Crystal  Symmetry  Functional  Result  experiment
Np2Ir3Ga  P6_3/mmc, no. 194  DFT (r2SCAN)  density 17.31 g/cm^3; ΔE vs. competing phases -56 meV/atom; atomisation energy per atom 6.30 eV/atom; density of states at the Fermi energy 0.69 per eV per atom  -
SrCa3Ag4  Pmm2  DFT (r2SCAN)  density 4.74 g/cm^3; ΔE vs. competing phases 9 meV/atom; atomisation energy per atom 2.73 eV/atom; density of states at the Fermi energy 0.61 per eV per atom  -
Ag5Ga2  C2/c  r²SCAN+rVV10  density 9.70 g/cm^3; ΔE vs. competing phases 24 meV/atom; atomisation energy per atom 3.13 eV/atom; density of states at the Fermi energy 0.26 per eV per atom  -
CuGa  Pnma  DFT (r2SCAN)  density 8.05 g/cm^3; ΔE vs. competing phases 63 meV/atom; atomisation energy per atom 3.42 eV/atom; density of states at the Fermi energy 0.23 per eV per atom  -
AuCu3-type ThSn3  Pm-3m  r²SCAN+rVV10  density 9.28 g/cm^3; ΔE vs. competing phases -7 meV/atom; atomisation energy per atom 4.66 eV/atom; density of states at the Fermi energy 0.68 per eV per atom  density = 9.3 g/cm³ (L12, 298 K, X-ray powder diffraction)
Fe8Al  R-3, no. 148  DFT (r2SCAN)  density 7.41 g/cm^3; ΔE vs. competing phases 1 meV/atom; atomisation energy per atom 4.64 eV/atom; density of states at the Fermi energy 0.49 per eV per atom  -
Hf9Re4O3  P63/mmc  r²SCAN+rVV10  density 15.38 g/cm^3; ΔE vs. competing phases -29 meV/atom; atomisation energy per atom 7.60 eV/atom; density of states at the Fermi energy 0.53 per eV per atom  -
MgIn2Se4 (magnesium indium selenide)  R-3m, no. 166  rev-vdW-DF2  density 4.89 g/cm^3; ΔE vs. competing phases -11 meV/atom  -